Computed values

AgNbTeO6 (P-31c) / r2SCAN / volume: 13.7 Å³/atom